Calculated properties

Q: What does scalar-relativistic LDA give for a single gas-phase pair of neutral C and Os atoms (vs. Ecm, classical scattering on the repulsive part of V(r), lowest state found) (remark: not checked against measurements)?
A: The momentum-transfer cross section (at 100 eV) is 2.51 Å², the momentum-transfer cross section (at 300 eV) is 1.57 Å², the momentum-transfer cross section (at 1000 eV) is 0.797 Å² and the momentum-transfer cross section (at 3000 eV) is 0.375 Å².

Task: estimate the scalar-relativistic r²SCAN result for a single gas-phase pair of neutral Br and Ag atoms (vs. Ecm, classical scattering on the repulsive part of V(r), lowest state found) (remark: not checked against measurements).
Answer: momentum-transfer cross section (at 100 eV) 4.56 Å², momentum-transfer cross section (at 300 eV) 2.98 Å², momentum-transfer cross section (at 1000 eV) 1.68 Å² and momentum-transfer cross section (at 3000 eV) 0.875 Å²

Q: What does scalar-relativistic ωB97M-V give for a single gas-phase pair of neutral Ni and Zn atoms (vs. Ecm, classical scattering on the repulsive part of V(r), lowest state found) (remark: not checked against measurements)?
A: The momentum-transfer cross section (at 100 eV) is 3.51 Å², the momentum-transfer cross section (at 300 eV) is 2.19 Å², the momentum-transfer cross section (at 1000 eV) is 1.15 Å² and the momentum-transfer cross section (at 3000 eV) is 0.590 Å².

Task: estimate the scalar-relativistic LDA result for a single gas-phase pair of neutral Co and Hf atoms (vs. Ecm, classical scattering on the repulsive part of V(r), lowest state found) (remark: not checked against measurements).
Answer: momentum-transfer cross section (at 100 eV) 3.77 Å², momentum-transfer cross section (at 300 eV) 2.55 Å², momentum-transfer cross section (at 1000 eV) 1.52 Å² and momentum-transfer cross section (at 3000 eV) 0.850 Å²

Q: What does scalar-relativistic MP2 give for a single gas-phase pair of neutral Ge and In atoms (vs. Ecm, classical scattering on the repulsive part of V(r), lowest state found) (remark: not checked against measurements)?
A: The momentum-transfer cross section (at 100 eV) is 4.48 Å² and the momentum-transfer cross section (at 300 eV) is 2.91 Å².

Task: estimate the scalar-relativistic LDA result for a single gas-phase pair of neutral As and Kr atoms (vs. Ecm, classical scattering on the repulsive part of V(r), lowest state found) (remark: not checked against measurements).
Answer: momentum-transfer cross section (at 100 eV) 4.40 Å², momentum-transfer cross section (at 300 eV) 2.64 Å², momentum-transfer cross section (at 1000 eV) 1.43 Å² and momentum-transfer cross section (at 3000 eV) 0.747 Å²

Q: What does scalar-relativistic Hartree-Fock give for an isolated pair of neutral H and N atoms (lowest electronic state found, classical scattering by the repulsive part of the potential, by centre-of-mass energy) (remark: not checked against measurements)?
A: The momentum-transfer cross section (at 100 eV) is 0.385 Å², the momentum-transfer cross section (at 300 eV) is 0.144 Å² and the momentum-transfer cross section (at 1000 eV) is 0.0335 Å².

Task: estimate the scalar-relativistic r²SCAN result for a single gas-phase pair of neutral Na and Mo atoms (vs. Ecm, classical scattering on the repulsive part of V(r), lowest state found) (remark: not checked against measurements).
Answer: momentum-transfer cross section (at 100 eV) 3.48 Å², momentum-transfer cross section (at 300 eV) 1.92 Å², momentum-transfer cross section (at 1000 eV) 0.954 Å² and momentum-transfer cross section (at 3000 eV) 0.447 Å²

Q: What does scalar-relativistic MP2 give for a single gas-phase pair of neutral K and Ga atoms (vs. Ecm, classical scattering on the repulsive part of V(r), lowest state found) (remark: not checked against measurements)?
A: The momentum-transfer cross section (at 100 eV) is 3.67 Å², the momentum-transfer cross section (at 300 eV) is 2.08 Å², the momentum-transfer cross section (at 1000 eV) is 1.05 Å² and the momentum-transfer cross section (at 3000 eV) is 0.518 Å².

Task: estimate the scalar-relativistic r²SCAN result for a single gas-phase pair of neutral Al and Kr atoms (vs. Ecm, classical scattering on the repulsive part of V(r), lowest state found) (remark: not checked against measurements).
Answer: momentum-transfer cross section (at 100 eV) 3.79 Å², momentum-transfer cross section (at 300 eV) 2.06 Å², momentum-transfer cross section (at 1000 eV) 1.00 Å² and momentum-transfer cross section (at 3000 eV) 0.457 Å²

Q: What does scalar-relativistic CCSD(T) give for a single gas-phase pair of neutral As and Rb atoms (vs. Ecm, classical scattering on the repulsive part of V(r), lowest state found) (remark: not checked against measurements)?
A: The momentum-transfer cross section (at 100 eV) is 4.54 Å², the momentum-transfer cross section (at 300 eV) is 2.72 Å², the momentum-transfer cross section (at 1000 eV) is 1.45 Å² and the momentum-transfer cross section (at 3000 eV) is 0.762 Å².

Task: estimate the scalar-relativistic PBE0 result for an isolated pair of neutral F and Ba atoms (lowest electronic state found, classical scattering by the repulsive part of the potential, by centre-of-mass energy) (remark: not checked against measurements).
Answer: momentum-transfer cross section (at 100 eV) 3.21 Å², momentum-transfer cross section (at 300 eV) 2.02 Å², momentum-transfer cross section (at 1000 eV) 1.00 Å² and momentum-transfer cross section (at 3000 eV) 0.465 Å²